{"formula": "orthorhombic CrIr₅ intermetallic", "sg": "Amm2", "case": "neutral chromium-on-iridium antisite defect (site 1 of 5), Cr-rich case, periodic cell with 36 atoms", "xc": "DFT-r2SCAN", "formation energy [eV]": -0.51}
{"formula": "cubic Mo₃Ni intermetallic", "sg": "Pm3̄n", "case": "neutral missing molybdenum atom, Mo-rich case, periodic cell with 32 atoms", "xc": "DFT-r2SCAN", "formation energy [eV]": 2.70}
{"formula": "Cu2ZnGeS2Te2", "sg": "Fmm2", "case": "neutral Ge vacancy, 32-atom cell, from the pure elements", "xc": "DFT-HSE06", "remark": "doubtful: it includes the strain energy of another functional's geometry", "formation energy [eV]": 2.73}
{"formula": "tetragonal BaSr₄Ca₄ intermetallic", "sg": "I4/mmm", "case": "neutral barium-on-strontium antisite defect, 27-atom simulation cell, with respect to the elemental phases", "xc": "DFT-r2SCAN", "formation energy [eV]": 0.06}
{"formula": "tetragonal Sc₂CuGa₂ intermetallic", "sg": "P4/mbm", "case": "neutral missing copper atom, 30-atom simulation cell, with respect to the elemental phases", "xc": "DFT-PBEsol", "formation energy [eV]": 1.64}
{"formula": "trigonal Ti₂TaMo₃ intermetallic", "sg": "P3m1", "case": "neutral missing molybdenum atom (next to 3 Mo, 3 Ta and 2 Ti), 36-atom simulation cell, with respect to the elemental phases", "xc": "r2SCAN+SOC", "remark": "doubtful: it includes the strain energy of another functional's geometry", "formation energy [eV]": 3.23}
{"formula": "rhombohedral Sc₄Pd₂AgIn intermetallic", "sg": "R3̄m", "case": "neutral missing palladium atom, 32-atom simulation cell, with respect to the elemental phases", "xc": "DFT-PBEsol", "formation energy [eV]": 2.57}
{"formula": "tetragonal B2 Co1 N2 Ni1 Y2", "sg": "P4̄m2", "case": "neutral cobalt-on-nitrogen antisite defect, 32-atom simulation cell, with respect to the elemental phases", "xc": "DFT-r2SCAN", "formation energy [eV]": 5.75}
{"formula": "monoclinic hafnium tantalum tin selenide HfTa₂SnSe₈", "sg": "P2/m", "case": "neutral tantalum self-interstitial, 36-atom simulation cell, with respect to the elemental phases", "xc": "DFT-r2SCAN", "remark": "doubtful: it includes the strain energy of another functional's geometry", "formation energy [eV]": 0.06}
{"formula": "monoclinic ordered Cd₀.₂Zn₀.₈Te", "sg": "Cm", "case": "neutral missing zinc atom (site 4 of 4), 30-atom simulation cell, with respect to the elemental phases", "xc": "DFT-r2SCAN", "formation energy [eV]": 2.67}
{"formula": "Sr5Pd2Ag", "sg": "Fmmm", "case": "neutral Ag-on-Pd antisite, 32-atom cell, from the pure elements", "xc": "optB88-vdW", "remark": "doubtful: it includes the strain energy of another functional's geometry", "formation energy [eV]": 0.84}
{"formula": "rhombohedral lanthanum yttrium selenide LaY₄Se₅", "sg": "R3̄m", "case": "neutral missing selenium atom (site 3 of 3), 30-atom simulation cell, with respect to the elemental phases", "xc": "DFT-r2SCAN", "formation energy [eV]": 4.60}